Simulation summary

When Au on Si's site next to interstitial Fe in diamond cubic Si (space group Fd-3m) (charge +1, spin 1, about Cs symmetry, nucleus: Au with 4 Si at 2.33 to 2.49 Å and 1 Fe at 2.59 Å, part of the defect, 2.59 Å from the atom with the most spin) is calculated with HSE06 hybrid DFT (remark: transition-metal guests' couplings missed their lab check; may be spin-contaminated; the orbital term is left out, and may be large), the isotropic hyperfine parameter a for ¹⁹⁷Au is 25.9 MHz and the dipolar part T of the ¹⁹⁷Au hyperfine coupling (A∥ = a_iso + 2T) is -5.39 MHz.